DFT results

Tl₂HgCdInTa₃O₁₄ (C2/c); DD-RSH-CAM with spin-orbit coupling; computed band-gap energy: 3.0 eV
MoB₂O₆ (P-1); r²SCAN; ρ_calc: 3.17 g cm⁻³; cohesive energy Ec: 6.19 eV/atom